KNiAu₃C₆N₆ (P312), neutral N-on-C antisite (NC), 34-atom host supercell, chemical potentials taken from the elemental phases
functional: DFT-r2SCAN
defect formation energy: 0.95 eV